At the r²SCAN level, hcp Ru (20-21)[1-210] symmetric tilt grain boundary containing Zn (substituting on the most compressed Ru site, one solute atom per 0.72 nm²) (remark: this method missed its lab check) shows a segregation energy relative to a substitutional site in bulk Ru (negative = favorable segregation) of -0.30 eV.

According to PBEsol, Zn at the coincidence interface of Ru(0001) with Al-terminated α-Al2O3(0001) (one solute atom per 0.76 nm², matched at 3:1 surface cells, rotated by 30°, Al2O3 strained by -1.6% and -1.6%) (remark: not checked against measurements; an idealized interface, with no sites tried inside the Al2O3; the cell's two interfaces act on each other across the thin layer) has an E_seg,min (from a bulk Ru substitutional site, negative if bound) of -0.90 eV.

At the RPBE level, Co at the coincidence interface of Ru(0001) with N-terminated WC-type TaN(0001) (one solute atom per 1.01 nm², matched at 16:13 surface cells, rotated by 13.9°, TaN strained by 2.2% and 2.2%) (remark: not checked against measurements; an idealized interface, with no sites tried inside the TaN) shows an E_seg,min (from a bulk Ru substitutional site, negative if bound) of -0.36 eV.

At the r²SCAN level, Cu at the coincidence interface of Ru(0001) with N-terminated TiN(111) (substituting for Ru 0.8 Å from the interface plane, one solute atom per 1.01 nm², matched at 16:13 surface cells, rotated by 13.9°, TiN strained by 0.3% and 0.3%) (remark: not checked against measurements; an idealized interface, with no sites tried inside the TiN) shows a segregation energy relative to a substitutional site in bulk Ru (negative = favorable segregation) of -0.79 eV.

According to RPBE, P-segregated Ru(0001)/3C-SiC(111) coincidence interface, Si-terminated (one solute atom per 0.76 nm², matched at 4:3 surface cells, rotated by 30°, SiC strained by 1.4% and 1.4%) (remark: not checked against measurements; an idealized interface, with no sites tried inside the SiC) has an E_seg,min (from a bulk Ru substitutional site, negative if bound) of -0.94 eV.

According to r²SCAN, S at the coincidence interface between Ru(0001) and β-Si3N4(0001) (substituting for Ru 0.9 Å from the interface plane, one solute atom per 1.58 nm², matched at 25:3 surface cells, rotated by 30°, Si3N4 strained by 2.6% and 2.6%) (remark: not checked against measurements; an idealized interface, with no sites tried inside the Si3N4) has a segregation energy relative to a substitutional site in bulk Ru (negative = favorable segregation) of -1.35 eV.

According to PBEsol, Si dopant at the coincident-lattice interphase boundary between Ru(0001) and body-centred cubic Ta(110) (one solute atom per 0.76 nm², matched at 6:5 surface cells, rotated by 19.5°, Ta strained by 0.2% and -1.8%) (remark: not checked against measurements; an idealized interface, with no sites tried inside the Ta) has an E_seg,min (from a bulk Ru substitutional site, negative if bound) of -0.47 eV.